Calculated properties

## H-covered Si(001)-2×1 with rebonded SB steps, reaction AsH3(g) + H* → AsH2* + H2(g) (exchange with a surface group; the two bonds swap partners) at a surface Si atom that is rebonded to a step, 4.73 nm² cell
transition-state theory on ωB97M-V//r2SCAN+rVV10 results
remark: not checked against measurements; a lower path may exist
log10 of the rate of crossing the barrier in s⁻¹ (from the gas at 1 Torr, per free site, 400 °C): -13.7
log10 of the rate of crossing the barrier in s⁻¹ (from the gas at 1 Torr, per free site, 600 °C): -9.8
log10 of the rate of crossing the barrier in s⁻¹ (from the gas at 1 Torr, per free site, 800 °C): -7.3
log10 of the rate of crossing the barrier in s⁻¹ (from the gas at 1 Torr, per free site, 1000 °C): -5.6
log10 of the rate constant of crossing the barrier in s⁻¹ (from the adsorbed state, 400 °C): -6.7
log10 of the rate constant of crossing the barrier in s⁻¹ (from the adsorbed state, 600 °C): -2.5